Calculated properties

r2SCAN gives an O atom (bonded to 2 In and 2 Zn; to 2 In and 1 Zn without the defect; 3.15 Å from the defect) at an O vacancy with one H 4.3 Å away (charge -1; as H on metal; the missing O was bonded to 2 In and 2 Zn; the metals nearest to the vacant site are In at 1.7 Å, Zn at 1.9 Å, Zn at 2.0 Å, Zn at 2.6 Å and Zn at 3.3 Å) in In-Ga-Zn oxide (amorphous, 1:1:2 metal atomic ratio) (remark: not checked against measurements; a learned potential made the glass; it may ionize in a larger cell; metals trap two of the electrons, and in HSE06 such forms are almost never as stable as charge +1; includes a lasting rearrangement of the glass; without the cell's charged background, about 0.2 eV higher per unit of positive charge; with the core hole its sign may differ) an O 1s binding energy shift without final-state effects, relative to the O average in the defect-free film of -0.10 eV and a defect-induced initial-state shift in the O 1s binding energy of the same atom of 0.52 eV.